Simulation summary

## dissociation of adsorbed CH2C(O)CHC(CH2)O into adsorbed CH2CCHC(CH2)O and O on Mo(111)
rev-vdW-DF2 results
dTS(C-O), breaking bond: 1.91 Å
absolute value of the transition-state imaginary frequency, frozen slab: 420 cm^-1
net QTAIM charge on the adsorbate in the transition state: -2.20 e
zero-point vibrational energy correction to the forward reaction barrier: -0.06 eV

## dissociation of adsorbed CHCCCH2CHCO into adsorbed CHCCCH2CHC and O on Rh(211)
rev-vdW-DF2 results
dTS(C-O), breaking bond: 1.90 Å
absolute value of the transition-state imaginary frequency, frozen slab: 443 cm^-1
net QTAIM charge on the adsorbate in the transition state: -1.22 e
zero-point vibrational energy correction to the forward reaction barrier: -0.01 eV

## direct dissociation of CO* to adsorbed C and adsorbed O over Ir(211)
rev-vdW-DF2 results
dTS(C-O), breaking bond: 1.97 Å
absolute value of the transition-state imaginary frequency, frozen slab: 333 cm^-1
net QTAIM charge on the adsorbate in the transition state: -1.01 e
zero-point vibrational energy correction to the forward reaction barrier: -0.06 eV

## dissociation of adsorbed OC(O)CFO into adsorbed CFC(O)O and O on Cu(111)
rev-vdW-DF2 results
dTS(C-O), breaking bond: 2.42 Å
absolute value of the transition-state imaginary frequency, frozen slab: 38 cm^-1
net QTAIM charge on the adsorbate in the transition state: -1.62 e
zero-point vibrational energy correction to the forward reaction barrier: -0.09 eV

## dissociation of adsorbed CH3CO into adsorbed CH3C and O on Ru(0001)
rev-vdW-DF2 results
dTS(C-O), breaking bond: 1.84 Å
absolute value of the transition-state imaginary frequency, frozen slab: 519 cm^-1
net QTAIM charge on the adsorbate in the transition state: -0.86 e
zero-point vibrational energy correction to the forward reaction barrier: -0.06 eV

## CH2OH* → CH2* + OH* over the Si-terminated (011) facet of RhSi (MnP-type structure, b < a < c)
rev-vdW-DF2 results
dTS(C-O), breaking bond: 1.91 Å
absolute value of the transition-state imaginary frequency, frozen slab: 332 cm^-1
net QTAIM charge on the adsorbate in the transition state: -0.57 e
zero-point vibrational energy correction to the forward reaction barrier: -0.05 eV

## the reaction CH3C(CH3)O* → CH3CCH3* + O* on N/Ti-terminated TiN(100)
rev-vdW-DF2 results
dTS(C-O), breaking bond: 2.29 Å
absolute value of the transition-state imaginary frequency, frozen slab: 235 cm^-1
net QTAIM charge on the adsorbate in the transition state: -1.08 e
zero-point vibrational energy correction to the forward reaction barrier: -0.07 eV

## CO(a) → C(a) + O(a) step on a Mo5Si3(110) slab with Si termination
rev-vdW-DF2 results
remark: the surface itself rearranges; a much lower path may exist
dTS(C-O), breaking bond: 1.76 Å
absolute value of the transition-state imaginary frequency, frozen slab: 407 cm^-1
net QTAIM charge on the adsorbate in the transition state: -2.21 e
zero-point vibrational energy correction to the forward reaction barrier: -0.05 eV

## reaction CO* → C* + O* on N-terminated ε-TaN(10-11)
rev-vdW-DF2 results
dTS(C-O), breaking bond: 2.11 Å
absolute value of the transition-state imaginary frequency, frozen slab: 286 cm^-1
net QTAIM charge on the adsorbate in the transition state: -1.87 e
zero-point vibrational energy correction to the forward reaction barrier: -0.04 eV

## the reaction cyclo[C(CH2CH3)(O)CHCHCHCH]* → (EtCp)* + O* on Co(0001)
rev-vdW-DF2 results
dTS(C-O), breaking bond: 1.86 Å
absolute value of the transition-state imaginary frequency, frozen slab: 370 cm^-1
net QTAIM charge on the adsorbate in the transition state: -1.10 e
zero-point vibrational energy correction to the forward reaction barrier: -0.04 eV

## CH3C(CH3)O(a) → CH3CCH3(a) + O(a) on the Si-terminated (111) face of TiSi2, Strukturbericht C54
rev-vdW-DF2 results
dTS(C-O), breaking bond: 2.12 Å
absolute value of the transition-state imaginary frequency, frozen slab: 307 cm^-1
net QTAIM charge on the adsorbate in the transition state: -1.65 e
zero-point vibrational energy correction to the forward reaction barrier: -0.07 eV

## decomposition of adsorbed CH3O to adsorbed CH3 and adsorbed O on the silicon-terminated (10-11) face of hexagonal MoSi2
rev-vdW-DF2 results
dTS(C-O), breaking bond: 2.20 Å
absolute value of the transition-state imaginary frequency, frozen slab: 401 cm^-1
net QTAIM charge on the adsorbate in the transition state: -1.14 e
zero-point vibrational energy correction to the forward reaction barrier: -0.13 eV

## loss of one O atom from adsorbed CH3CCHC(CH2)O to the Co/Si-terminated CoSi(100) surface, leaving CH3CCHCCH2* and O*
rev-vdW-DF2 results
dTS(C-O), breaking bond: 1.98 Å
absolute value of the transition-state imaginary frequency, frozen slab: 227 cm^-1
net QTAIM charge on the adsorbate in the transition state: -2.59 e
zero-point vibrational energy correction to the forward reaction barrier: -0.04 eV

## *CHOH → *CH + *OH on the Si-terminated (111) facet of CoSi2
rev-vdW-DF2 results
dTS(C-O), breaking bond: 1.92 Å
absolute value of the transition-state imaginary frequency, frozen slab: 323 cm^-1
net QTAIM charge on the adsorbate in the transition state: -1.29 e
zero-point vibrational energy correction to the forward reaction barrier: -0.07 eV

## *CH2OH → *CH2 + *OH on the Si-terminated (111) facet of NiSi2
rev-vdW-DF2 results
dTS(C-O), breaking bond: 1.89 Å
absolute value of the transition-state imaginary frequency, frozen slab: 460 cm^-1
net QTAIM charge on the adsorbate in the transition state: -1.02 e
zero-point vibrational energy correction to the forward reaction barrier: -0.08 eV

## CH3C(O)CHC(CH2)O* → CH3CCHC(CH2)O* + O* on the Al-terminated θ-CuAl2(001) surface
rev-vdW-DF2 results
dTS(C-O), breaking bond: 1.98 Å
absolute value of the transition-state imaginary frequency, frozen slab: 283 cm^-1
net QTAIM charge on the adsorbate in the transition state: -3.28 e
zero-point vibrational energy correction to the forward reaction barrier: -0.04 eV

## the reaction HCO* → CH* + O* on Mo/N-terminated β-Mo2N(001)
rev-vdW-DF2 results
dTS(C-O), breaking bond: 1.74 Å
absolute value of the transition-state imaginary frequency, frozen slab: 511 cm^-1
net QTAIM charge on the adsorbate in the transition state: -1.30 e
zero-point vibrational energy correction to the forward reaction barrier: -0.06 eV

## CH2OH(ads) → CH2(ads) + OH(ads) on mixed-terminated (Al/Rh) RhAl(110)
rev-vdW-DF2 results
dTS(C-O), breaking bond: 2.14 Å
absolute value of the transition-state imaginary frequency, frozen slab: 239 cm^-1
net QTAIM charge on the adsorbate in the transition state: -0.73 e
zero-point vibrational energy correction to the forward reaction barrier: -0.10 eV

## decomposition of surface-bound CO to surface-bound carbon and oxygen atoms on aluminum/iridium-terminated IrAl(110)
rev-vdW-DF2 results
dTS(C-O), breaking bond: 1.79 Å
absolute value of the transition-state imaginary frequency, frozen slab: 472 cm^-1
net QTAIM charge on the adsorbate in the transition state: -1.47 e
zero-point vibrational energy correction to the forward reaction barrier: -0.09 eV

## the reaction CO* → C* + O* on Al-terminated Al3Ta(110)
rev-vdW-DF2 results
dTS(C-O), breaking bond: 1.84 Å
absolute value of the transition-state imaginary frequency, frozen slab: 431 cm^-1
net QTAIM charge on the adsorbate in the transition state: -3.12 e
zero-point vibrational energy correction to the forward reaction barrier: -0.06 eV

## COH(ads) → OH(ads) + C(ads) on mixed-terminated (Ni/Si) NiSi(111)
rev-vdW-DF2 results
dTS(C-O), breaking bond: 1.87 Å
absolute value of the transition-state imaginary frequency, frozen slab: 351 cm^-1
net QTAIM charge on the adsorbate in the transition state: -2.06 e
zero-point vibrational energy correction to the forward reaction barrier: -0.02 eV

## dissociation of adsorbed CH3C(CH3)O into adsorbed CH3CCH3 and O on W(110)
rev-vdW-DF2 results
dTS(C-O), breaking bond: 1.98 Å
absolute value of the transition-state imaginary frequency, frozen slab: 207 cm^-1
net QTAIM charge on the adsorbate in the transition state: -1.08 e
zero-point vibrational energy correction to the forward reaction barrier: -0.06 eV

## loss of one O atom from adsorbed CH3CCC(CH3)O to the Al/Ni-terminated NiAl(110) surface, leaving CH3CCCCH3* and O*
rev-vdW-DF2 results
dTS(C-O), breaking bond: 2.04 Å
absolute value of the transition-state imaginary frequency, frozen slab: 354 cm^-1
net QTAIM charge on the adsorbate in the transition state: -2.55 e
zero-point vibrational energy correction to the forward reaction barrier: -0.08 eV

## the reaction CO* → C* + O* on Pt(111)
rev-vdW-DF2 results
dTS(C-O), breaking bond: 1.90 Å
absolute value of the transition-state imaginary frequency, frozen slab: 392 cm^-1
net QTAIM charge on the adsorbate in the transition state: -0.72 e
zero-point vibrational energy correction to the forward reaction barrier: -0.05 eV

## CH2OH(ads) → CH2(ads) + OH(ads) on mixed-terminated (Si/Ti) Ti5Si3(0001)
rev-vdW-DF2 results
remark: the program warned about an electronic state
dTS(C-O), breaking bond: 1.79 Å
absolute value of the transition-state imaginary frequency, frozen slab: 421 cm^-1
net QTAIM charge on the adsorbate in the transition state: -0.89 e
zero-point vibrational energy correction to the forward reaction barrier: -0.06 eV

## surface reaction HCHO(ads) → CH2(ads) + O(ads) on ScSi(010) with mixed Sc/Si termination (c < a < b)
rev-vdW-DF2 results
dTS(C-O), breaking bond: 2.00 Å
absolute value of the transition-state imaginary frequency, frozen slab: 528 cm^-1
net QTAIM charge on the adsorbate in the transition state: -1.54 e
zero-point vibrational energy correction to the forward reaction barrier: -0.07 eV

## dissociation of adsorbed CHCO into adsorbed CHC and O on Ni(111)
rev-vdW-DF2 results
dTS(C-O), breaking bond: 1.85 Å
absolute value of the transition-state imaginary frequency, frozen slab: 474 cm^-1
net QTAIM charge on the adsorbate in the transition state: -1.17 e
zero-point vibrational energy correction to the forward reaction barrier: -0.04 eV

## the reaction COH* → OH* + C* on Si-terminated IrSi(011) (axes b < a < c)
rev-vdW-DF2 results
dTS(C-O), breaking bond: 1.75 Å
absolute value of the transition-state imaginary frequency, frozen slab: 358 cm^-1
net QTAIM charge on the adsorbate in the transition state: -0.72 e
zero-point vibrational energy correction to the forward reaction barrier: -0.08 eV